## (110) chalcopyrite GaCuSe2 surface, 4.0 Å film
r2SCAN+D3(BJ) results
remark: doubtful: it includes the strain energy of another functional's geometry
surface energy: 0.50 J/m2

## Tl, (0001)-oriented slab, about 14 Å thick
LDA results
work function: 3.85 eV

## orthorhombic Al6TaTi (space group #65), In_Al (site 3 of 3), 1 in 24
PBEsol results
density of states within about 0.4 eV of the Fermi level: 0.326 states/eV per atom

## β-GaS (space group #194), 2D slab, 1 layer
rev-vdW-DF2 results
ionization energy: 6.46 eV
measured: GaS (P63/mmc): ionisation energy 6.5 eV

## orthorhombic Pt2NbSi3 (space group #26), Ti_Nb, 1 in 4
optB88-vdW results
density of states within about 0.4 eV of the Fermi level: 0.354 states/eV per atom

## (010) monoclinic NbTaO5 surface (space group #8), 9.6 Å film
PBE results
ionization energy: 6.14 eV

## tetragonal CuBa2HgO4 (space group #123)
PBEsol results
lattice constant a: 3.871 Å
lattice constant c: 9.626 Å
measured: a = 3.883, c = 9.513 Å (oxygen content 4+δ)

## (001) scheelite-type ZrGeO4 surface, 7.9 Å film
rigid-ion Morse (force field) results
surface energy: 1.45 J/m2

## (100) monoclinic CoRuSi2 surface (space group #4), 4.6 Å film
PBEsol results
mean distance to the nearest neighbour: 2.308 Å
distance between the film's outermost nuclei: 3.328 Å
shortest distance between two atoms: 2.298 Å

## ε-Ti2N (space group P42/mnm)
PBE results
lattice constant a: 4.954 Å
lattice constant c: 3.035 Å
density: 4.892 g/cm³
mean distance to the nearest neighbour: 2.080 Å
shortest distance between two atoms: 2.080 Å
measured: a = 4.945, c = 3.034 Å (rutile), density 4.913 g/cm³ (X-ray density)

## (001) cubic PdTe2 surface (space group #205), 6.6 Å film
PBE results
electron affinity: 4.69 eV

## AlGaN2 (space group Pca21), (100) surface, 11.0 Å film
HSE06@PBE results
calculated band gap: 3.30 eV

## Al2Ru, (10-10)-oriented slab, about 15 Å thick ({211} on the underlying cubic axes)
PBE results
calculated band gap: 0.00 eV

## GeSnC2 (space group R3m)
PBE results
density of states within about 0.2 eV of the Fermi level: 0.063 states/eV per atom

## (110) chalcopyrite BeSiAs2 surface, 11.3 Å film
LAK results
remark: doubtful: it includes the strain energy of another functional's geometry
surface energy: 1.02 J/m2

## trigonal ZnCdMgO3 (space group #156), V_Cd⁰, 24-atom cell, from the pure elements
BLYP results
formation energy: 3.12 eV